Calculated properties

Compound, Symmetry, Theory, Theoretical smallest direct gap [eV]
monoclinic Ge₂O₆Ti, C2, HSE06, 5.955